DFT results

Q: What does HSE06 give for a zirconium substitutional on aluminum neighboring a hafnium substitutional on aluminum in α-alumina [R-3c] (charge +1, spin 1/2, about C3 symmetry, nucleus: Zr with 6 O at 2.02 to 2.18 Å, part of the defect and with the most spin) (remark: hardly checked against measurements for such a metal; the orbital term is left out, and may be large; the isotropic part lacks core polarization)?
A: The axial hyperfine parameter b of ⁹¹Zr (defined by A∥ = a + 2b) is -11.1 MHz.

Q: What does r²SCAN on HSE06 geometries give for an oxygen monovacancy neighboring a fluorine substitutional on oxygen in zirconium silicate (ZrSiO4) [I41/amd] (charge 0, spin 1/2, about Cs symmetry, nucleus: Zr with 7 O at 2.10 to 2.29 Å, 3.01 Å from the atom with the most spin) (remark: hardly checked against measurements for such a metal; this charge is never the stable one; the orbital term is left out, and may be large; the isotropic part lacks core polarization; in a test radical the isotropic part was over 25% off the all-electron value)?
A: The axial hyperfine parameter b of ⁹¹Zr (defined by A∥ = a + 2b) is -2.94 MHz.

Q: What does r²SCAN on HSE06 geometries give for a zirconium substitutional on aluminum neighboring a boron substitutional on aluminum in w-aluminum nitride (charge 0, spin 1/2, about C1 symmetry, nucleus: Zr with 5 N at 2.08 to 2.77 Å, part of the defect and with the most spin) (remark: hardly checked against measurements for such a metal; the orbital term is left out, and may be large; the isotropic part lacks core polarization; in a test radical the isotropic part was over 25% off the all-electron value)?
A: The axial hyperfine parameter b of ⁹¹Zr (defined by A∥ = a + 2b) is -12.7 MHz.

Task: estimate the r²SCAN on HSE06 geometries result for a tungsten substitutional on hafnium neighboring a gallium substitutional on hafnium in HZO (HfZrO4) [Pc] (polar orthorhombic phase, Hf and Zr in alternate (001) planes, charge 0, spin 1/2, about C1 symmetry, nucleus: Zr with 7 O at 2.06 to 2.27 Å, 3.39 Å from the atom with the most spin) (remark: hardly checked against measurements for such a metal; the isotropic part lacks core polarization; in a test radical the isotropic part was over 25% off the all-electron value).
Answer: axial hyperfine parameter b of ⁹¹Zr (defined by A∥ = a + 2b) -0.67 MHz

Task: estimate the PBEsol on HSE06 geometries result for a nitrogen substitutional on oxygen neighboring a carbon substitutional on oxygen in baddeleyite (zirconia) (charge +2, spin 1/2, on the O site with 3 Zr at a mean 2.09 Å and the O site with 3 Zr at a mean 2.09 Å, about C1 symmetry, nucleus: Zr with 5 O at 2.06 to 2.18 Å, 1 N at 2.28 Å and 1 C at 2.29 Å, 2.29 Å from the atom with the most spin) (remark: hardly checked against measurements for such a metal; the orbital term is left out, and may be large; the isotropic part lacks core polarization).
Answer: axial hyperfine parameter b of ⁹¹Zr (defined by A∥ = a + 2b) -15.6 MHz

Task: estimate the r²SCAN on HSE06 geometries result for a zirconium substitutional on hafnium neighboring a sulfur substitutional on oxygen in baddeleyite-type hafnium oxide (charge +1, spin 1/2, on the O site with 3 Hf at a mean 2.08 Å, about C1 symmetry, nucleus: Zr with 6 O at 2.04 to 2.23 Å and 1 S at 2.89 Å, part of the defect, 2.89 Å from the atom with the most spin) (remark: this charge is never the stable one; the isotropic part lacks core polarization; in a test radical the isotropic part was over 25% off the all-electron value).
Answer: axial hyperfine parameter b of ⁹¹Zr (defined by A∥ = a + 2b) -3.05 MHz